DFT results

crystal; symmetry; system; theory; remark; ⁶⁹Ga isotropic hyperfine coupling [MHz]; dipolar hyperfine coupling T(⁶⁹Ga) (A∥ = A_iso + 2T) [MHz]
wurtzite gallium nitride; P63mc, hexagonal; Cd-F pair (Cd_Ga–F_i), charge -1, spin 1/2, about C1 symmetry, nucleus: Ga with 4 N at 1.96 to 2.02 Å and 1 F at 1.99 Å, 2.02 Å from the atom with the most spin; hybrid DFT (HSE06); the isotropic part lacks core polarization; -62.0; -1.51